Computed values

intermetallic BaNi3In4Ga in P6/mmm by r2SCAN => shear modulus μ 33 GPa, tensile modulus 82 GPa
RbBi3O4Br2 in Amm2 by r2SCANh => net magnetization 0.00 Bohr magnetons per atom
Rb2Nb3Tc3Te6 in Pm by r2SCAN => mean atomic volume 29.0 A^3/atom
BaTl in Pm-3m by r2SCAN => tensile modulus 38 GPa